RPBE//rev-vdW-DF2 predicts that the surface reaction CH₂C(O)CHCCH_ads → CH₂C(O)CHC_ads + CH_ads over Mo(110) (remark: not checked against measurements) has a reaction energy with each species adsorbed separately of -0.24 eV. DFT (r2SCAN) gives B on the Si site in alpha-quartz silicon(IV) oxide in P3₂21 (charge -1, C2 symmetry, atom: the defect's B, with 4 O as neighbours) an Einstein wavenumber ν̃_E in the stiffest direction with the remaining atoms held fixed of 856 cm^-1, an Einstein-oscillator wavenumber ν̃_E for one atom vibrating along its second-stiffest axis in an otherwise rigid lattice of 817 cm^-1 and a single-atom vibrational frequency in the softest direction with all other atoms frozen of 815 cm^-1. r2SCAN-D4//ωB97X-D3(BJ) predicts that gaseous ReO2H (name: hydridodioxorhenium) (remark: not checked against measurements; the double hybrid and the other functionals disagree; a ground state's spin is unsure) has an IP_vert of 10.26 eV. r2SCAN on r2SCAN+rVV10 geometries predicts that a substrate-free Hf₀.₅Zr₀.₅O₂ film 5 cation layers thick, cut parallel to the (101) plane of the non-polar Pbcn crystal (indexed on a 4.9 × 5.7 × 5.2 Å cell, Hf and Zr in alternate planes, bare) (remark: not checked against measurements; it may have no barrier to the lower form; only metastable) has a surface energy σ (mean of both faces) of 1.66 J m⁻², an energy above the bulk monoclinic (P21/c) polymorph of 955.1 meV per cation and an absolute vacuum-level difference between the two surfaces of 0.37 eV. r2SCAN+rVV10 gives the reaction H* + H* → H2(g) (recombinative desorption) at the two atoms of one dimer (Ge-H and Ge-H) on Si₀.₅Ge₀.₅(001)-(2×1) at the Si in-plane lattice parameter (ε = −2.0%), otherwise clean (2.36 nm² cell) (remark: one random arrangement of the alloy; other bonds change too; the surface rearranged as it relaxed) a d(H–H) at the TS (bond formed) of 1.09 angstrom, a transition-state interatomic distance of the Ge–H bond broken in the reaction, smaller of two values of 1.69 angstrom, a TS bond length of the longer of the two Ge–H bonds that are cleaved of 2.00 angstrom and a lower bound on the imaginary mode frequency at the first-order saddle point of 1178 cm^-1. RPBE//r2SCAN+rVV10 predicts that the reaction MoCl5 → MoCl4* + Cl* on disordered RuO₂ adlayer on Ru(0001) with surface OH coverage of 3.8 per nm² (model of native RuOx on Ru) (1.57 nm² cell) (remark: not checked against measurements; its electronic state is in doubt; one patch of a glass that a learned potential made; other bonds change too) has a ΔE_rxn (separated reactants → adsorbed products) of -0.15 eV. r2SCAN on r2SCAN+rVV10 geometries predicts that a surface Ru atom (bonded to H and 9 Ru; level with the adsorbate-free surface's top heavy atom; one of 2 alike) beside reacted HexSH (split into C6H13S (on Ru) and H (on Ru)) on bare Ru(0001) (coverage 0.99 per nm²) (remark: other products may be lower) has a Bader charge on Ru in the ground state of 0.02 e and an atoms-in-molecules (AIM) charge on Ru with the core vacancy present and its charge counted of -0.26 e. r2SCAN on HSE06 geometries gives Pt on Si's site in diamond cubic Si in Fd-3m (charge +1, spin 1/2, about C3v symmetry, nucleus: Si with 4 Si at 2.35 to 2.36 Å, 3.8 Å from the atom with the most spin, mean of 3 alike) a local spin population from Voronoi analysis of 0.029 electrons. r2SCAN+rVV10 gives a slab model of the tetragonal ZrO₂ (001) surface (P42/nmc, free-standing, 8 cation layers) (indexed on a 3.6 × 3.6 × 5.2 Å cell, in-plane lattice relaxed, with areas as cut, bare) (remark: not checked against measurements; the film left that phase as it relaxed, and what it became depends on the search) an average cation Bader charge in cation layer 1 from the surface (averaged over both surfaces) of 2.62 e, an average cation Bader charge in cation layer 2 from the surface (averaged over both surfaces) of 2.66 e, an average cation Bader charge in cation layer 3 from the surface (averaged over both surfaces) of 2.67 e and an average cation Bader charge in cation layer 4 from the surface (averaged over both surfaces) of 2.67 e. PBEsol (partly with r2SCAN force constants) + T-matrix and Boltzmann transport gives Mg on the In site in IGZO (ZnInGaO₄) in R3m (ordered model, charge -1, no free-carrier scattering, 1e20 defects/cm³) (remark: the same calculation in r2SCAN missed its lab check on dopants that give free carriers; the defect's scattering is probably a little low; the real, disordered material conducts heat much less well) a phonon thermal conductivity normal to the c-axis at room temperature of 23.3 W/(m·K) and a lattice thermal conductivity along the c axis at room temperature of 17.6 W/(m·K). binary-encounter-Bethe (BEB) theory on Hartree-Fock orbitals with an ωB97M-V threshold predicts that gaseous CS2 (name: carbon disulfide) (remark: not checked against measurements) has a total electron-impact ionization cross section Q_ion(70 eV) of 8.37 Å², a total electron-impact ionization cross section Q_ion(100 eV) of 7.89 Å², a total electron-impact ionization cross section Q_ion(200 eV) of 5.97 Å², a total electron-impact ionization cross section Q_ion(500 eV) of 3.38 Å² and a total electron-impact ionization cross section Q_ion(1000 eV) of 2.01 Å². rev-vdW-DF2 gives the reaction SiH2Cl* → SiH2* + Cl* on Si-terminated C49-TiSi2(021) (axes a < c < b) (remark: not checked against measurements) a reaction energy with each species adsorbed separately of -0.33 eV. ωB97M-V/SMD//B3LYP-D4 gives transition state 2 for aqueous-phase rupture of the Si–O bond by F⁻ in a Si(OSiH₃)₂F-OSiH₃ cluster representing SiO₂ (3 further explicit waters, etchant at 1 mol/L, associative path; at this point: Si-O forms) a WBI of the Si–O bond to the leaving group of 0.64, an IAO net charge q(Si) of the central atom of 1.92 e, an IAO-derived partial atomic charge on the O being displaced of -1.03 e and a WBI of the forming Si–O bond of 0.09. PBEsol on r2SCAN+rVV10 geometries gives paired Y_Hf and V_O at the 180° DW on (010) in o-HfO₂ (Pca2_1) (with the tetragonal pattern reversed and the polar layers in register, which is locally Pbca, charge +1, defect at (0, 0, 0) and (0.25, -0.25, -0.25) of the non-polar parent's cell, 3-fold O site, one defect per 53 Å² of wall, wall moving with oxygen staying in its cation tetrahedron) (remark: not checked against measurements) an Eb of the pristine domain wall (same wall area) of 1.937 eV. PBEsol on rescaled r2SCAN geometries predicts that an unsupported (110) film with a thickness of 0.7 nm, made of elemental tantalum (Ta) in Im3̄m (3 atomic layers, with 6.5 Cl atoms/nm² adsorbed in an ordered layer on the top face) (remark: not checked against measurements) has an E_ads per Cl atom (vs. ½ Cl₂, negative = exothermic, ZPE excluded) of -3.29 eV. r2SCAN-D4/SMD//B3LYP-D4 predicts that the aqueous cleavage of the In-Sb bond of In(OH)2(H2O)-SbH2 (a cluster model of InSb) by HCl (3 further explicit waters, etchant at 1 mol/L, its parts already together, a path on which the metal first binds the new group) (remark: this method missed its lab check; the vibrations don't confirm a saddle; includes the metal's uptake of water; the metal may hold too few waters) has a TS3 free energy vs. free reactants (In-Sb bond rupture, 25 °C) of 14.5 kJ mol⁻¹. hybrid DFT (HSE06) predicts that near-interface O vacancy in Al₂O₃/GaN(0001) (1.7 Å into the amorphous Al2O3 from interface 2, the N face, (000-1), of GaN against Al2O3, at a site bonded to 3 Al) (remark: one site in one model) has a total spin magnetization in charge state +2 of 0.00 Bohr magnetons and a shortest distance between Al atoms on opposite sides of the vacancy, charge state +2 of 3.28 angstrom. r2SCAN+rVV10//rev-vdW-DF2 gives C2H5 adsorbed on Si-terminated NbSi2(10-12) (remark: the same calculation in rev-vdW-DF2 missed its lab check) an E_f (vs. CH₄(g), H₂(g)) of 0.53 eV. harmonic transition-state theory on r2SCAN+rVV10//rev-vdW-DF2 gives the reaction TaCp(CO)* → Ta(Cp)* + CO* on Si-terminated TaSi2(10-12) (remark: the same calculation in rev-vdW-DF2 missed its lab check on barriers; the surface itself rearranges) a log10 of the forward rate constant in s⁻¹ at 200 °C of 7.7, a log10 of the forward rate constant in s⁻¹ at 300 °C of 8.8 and a log10 of the forward rate constant in s⁻¹ at 400 °C of 9.5. r2SCAN-D4//ωB97X-D3(BJ) predicts that the insertion reaction Ga(CH₃)₃ + SiF₂ → Ga(SiF₂CH₃)(CH₃)₂ in the gas phase has a heat of reaction ΔH at 298 K of -175.9 kJ mol⁻¹. DFT (r2SCAN) predicts that an In atom (bonded to 6 O; 3.60 Å from the defect) at an O vacancy holding one H (charge +1; as H on metal; the missing O was bonded to 3 In and 1 Zn; nearest metals In at 2.0 Å, Zn at 2.5 Å, In at 2.6 Å, In at 2.8 Å and In at 3.0 Å) in amorphous In-Zn oxide (In:Zn = 5:1) (remark: not checked against measurements; a learned potential made the glass; without the cell's charged background, about 0.2 eV higher per unit of positive charge; with the core hole its sign may differ) has an In 1s XPS binding energy shift (initial-state approximation) referenced to the mean of all In sites in the defect-free film of 0.51 eV and an initial-state In 1s core-level binding energy shift relative to the same atom in the defect-free structure of 0.22 eV. r2SCAN+rVV10 gives the reaction [C2H5O]* + MoCl5 → Cl* + [C2H5O]MoCl4 at a full inhibitor layer of ethanol (bound by EtOH + OH* → C2H5O* + H2O; 5.6 per nm²) on Cu native-oxide surrogate, Cu₂O(100) with 5.6 bridging OH per square nanometer (1.43 nm² cell) (remark: not checked against measurements; from a constrained structure, not a true saddle) an apparent activation energy relative to the separated reactants of -0.54 eV. r2SCAN-D4//rev-vdW-DF2 gives the sublimation Ga3(NMe2)3H6(s) → Ga3(NMe2)3H6(g) (molecular crystal, space group P21/c, 4 formula units per primitive cell) (remark: the same calculation in rev-vdW-DF2 missed its lab check on differences between like compounds) a static-lattice sublimation energy of 89.1 kJ mol⁻¹, a sublimation enthalpy ΔH_sub at 298 K of 85.5 kJ mol⁻¹ and a DFT-D4 dispersion term in the electronic sublimation energy of 57.3 kJ mol⁻¹. scalar-relativistic LDA gives an isolated pair of neutral Tc and Rh atoms (lowest electronic state found, head-on collision, by centre-of-mass energy) (remark: not checked against measurements) a minimum interatomic separation R_min in a collision at 1 eV of 1.614 angstrom, a minimum interatomic separation R_min in a collision at 3 eV of 1.569 angstrom, a minimum interatomic separation R_min in a collision at 10 eV of 1.471 angstrom, a minimum interatomic separation R_min in a collision at 30 eV of 1.323 angstrom, a minimum interatomic separation R_min in a collision at 100 eV of 1.114 angstrom and a minimum interatomic separation R_min in a collision at 300 eV of 0.906 angstrom.